Simulation summary

Within r²SCAN, Be3Ni (space group P21/m) is found to have a modulus of rigidity of 72 GPa and an E of 188 GPa.